Computed values

## hexagonal titanium (Ti) (No. 194), freestanding 1.78-nm-thick (10-10)-oriented thin film, atomic layers: 14, termination: Ti (both surfaces), as-cut outer layer spacing: 0.85 Å
PBEsol on rescaled r2SCAN geometries results
remark: functionals differ widely on its moments
maximum atomic magnetic moment: 0.26 μ_B
min. on-site moment μ_min (negative if antiparallel to μ_max): -0.02 μ_B
net total of the atom-resolved magnetic moments (14-atom cell): 0.84 μ_B